{"formula": "Cl-covered monoclinic HfO2(-111) with 2.3 terminal (on-top) and 6.9 bridging Cl per nm²", "case": "recoil ejection of HfCl from the surface, Hf at z_top − 2.88 Å (z_top = highest atom), HfCl kicked as one unit along the outward normal with its shared ligands, bonded to the surface via 6 Hf-O, 1 Hf-Cl and 1 Cl-Hf, A = 1.31 nm², T = 0 K", "xc": "r2SCAN", "mean hafnium-oxygen bond length to the surface before the kick [Å]": 2.13, "initial length of the Hf–Cl bond to the surface [Å]": 3.28, "initial length of the Cl–Hf bond to the surface [Å]": 2.56, "Hf–Cl distance inside the group before the recoil kick [Å]": 2.56, "group Bader charge q_Bader before recoil [e]": 1.96, "Bader effective charge of the struck hafnium atom before momentum transfer [e]": 2.60}